[LAK ΔSCF on r2SCAN geometries] amorphous InGaZnO4 of low density (4.75 g/cm³), nearest metal to an H on metal at interstitial H (charge -1) (remark: not checked against measurements; a learned potential made the glass; without the cell's charged background, about 0.2 eV higher per unit of positive charge; most sites include a lasting rearrangement of the glass; most sites probably have a lower form): core-level Zn 2p binding-energy shift (relative to its element's mean in the defect-free film, mean over 7 sites where that is Zn) = -0.22 eV, core-level Zn 2p binding-energy shift (relative to its element's mean in the defect-free film, lowest of 7 sites where that is Zn) = -0.67 eV, core-level Zn 2p binding-energy shift (relative to its element's mean in the defect-free film, highest of 7 sites where that is Zn) = 0.70 eV